According to DD-PBE0 on HSE06 geometries, a Hf dopant on an Al site in 2H-AlN (charge 0, spin 1/2, about Cs symmetry, nucleus: N with 3 Al at 1.87 to 1.90 Å and 1 Hf at 2.12 Å, 2.12 Å from the atom with the most spin) has an isotropic ¹⁴N hyperfine coupling a of 14.6 MHz, an axial ¹⁴N hyperfine coupling b (A∥ = a + 2b) of 1.36 MHz, a quadrupole coupling eQVzz/h of ¹⁴N of -0.81 MHz and a net spin on the atom (in its Voronoi cell) of 0.034 electrons.